{"compound": "CdMg3O4", "space_group": "Pm", "method": "DFT-PBEsol", "speed of sound (shear waves, polycrystal) [km/s]": 3.053, "ΘD (elastic) [K]": 436.0}
{"compound": "BaSr2Co3O6", "space_group": "C2", "method": "PET-OMat-S (machine-learned potential)", "speed of sound (shear waves, polycrystal) [km/s]": 2.389, "ΘD (elastic) [K]": 315.4}
{"compound": "Mg6SbAs3", "space_group": "#8", "method": "PET-MAD-S 1.6 (machine-learned potential)", "speed of sound (shear waves, polycrystal) [km/s]": 2.533, "ΘD (elastic) [K]": 297.6}
{"compound": "TiNbCN", "space_group": "I-4m2", "method": "PET-MAD-S 1.6 (machine-learned potential)", "speed of sound (shear waves, polycrystal) [km/s]": 4.873, "ΘD (elastic) [K]": 733.9}
{"compound": "SiGe7", "space_group": "#215", "method": "GFN1-xTB (tight binding)", "speed of sound (shear waves, polycrystal) [km/s]": 2.736, "ΘD (elastic) [K]": 314.6}
{"compound": "In2BrI", "space_group": "#38", "method": "DFT-PBEsol", "speed of sound (shear waves, polycrystal) [km/s]": 1.308, "ΘD (elastic) [K]": 136.6}
{"compound": "Nb2AsP", "space_group": "#44", "method": "DFT-PBEsol", "speed of sound (shear waves, polycrystal) [km/s]": 3.811, "ΘD (elastic) [K]": 497.0}
{"compound": "Cd2HgZnS4", "space_group": "Amm2", "method": "Stillinger-Weber (force field)", "speed of sound (shear waves, polycrystal) [km/s]": 2.456, "ΘD (elastic) [K]": 284.3}